Simulation summary

Q: What does SevenNet-0 (machine-learned potential) give for ZrPtAu7 [Imm2]?
A: The G_VRH is 11.80 GPa, the Young's modulus (Voigt–Reuss–Hill average) is 34.41 GPa, the Poisson's ratio (Hill) is 0.458, the aggregate compressional wave velocity V_P is 2.983 km/s, the transverse wave speed c_T in a polycrystalline solid is 0.835 km/s and the Debye characteristic temperature from elastic data is 107.9 K.

Task: estimate the SCAN result for Na2Sb2TeSe3 [P1] (remark: doubtful: it includes the strain energy of another functional's geometry).
Answer: ΔH_f -0.65 eV per atom

Q: What does GGA-PBEsol give for Ce2AgAuSi2 [P3m1]?
A: The DOS spin polarization near E_F is 74.75 % and the maximum site-projected spin moment is 0.723 μB.

Q: What does GGA-PBEsol give for V3MnGa2C2 [P-6m2]?
A: The net spin moment is 0.21 μB/atom.

Task: estimate the GGA-PBEsol result for CuBS2 [I-42d] (-0.8% isotropic strain within the (100) plane).
Answer: effective mass of electrons 0.44 m_e

Task: estimate the PBEsol+DMFT result for PdCo2Pt5Ni2 [P2/m].
Answer: highest long-lived on-site d-electron moment in the paramagnetic (PM) phase 1.314 μB, largest instantaneous d-shell moment m_inst 1.813 μB and m*/m_band 2.266

Q: What does HSE06 give for Cu4AlGa2BS8 [C2] (-1.5% biaxial strain in the (001) plane)?
A: The calculated bandgap energy is 2.85 eV.

Task: estimate the LDA result for Ag3HfF7 [R3m].
Answer: volume per atom 13.0 Å³ per atom

Task: estimate the PET-OMAD-S (machine-learned potential) result for Au2GeSe3 [Cc].
Answer: bulk modulus K 30 GPa

Q: What does HSE06 give for CdTiSi2O7 [C2] (using the CdZrSi2O7 cell parameters)?
A: The calculated lowest direct bandgap is 4.261 eV and the median of the energy distribution of optical transitions is 9.508 eV.

Task: estimate the LDA result for Ca4TeSF4 [Cmmm] (+2.4% uniaxial strain along [010]).
Answer: calculated lowest direct bandgap 2.546 eV

Q: What does r²SCAN give for Rb3KBe2Pb2 [Pm]?
A: The avg. NN distance at the Be site (2 neighbors) is 2.420 Å.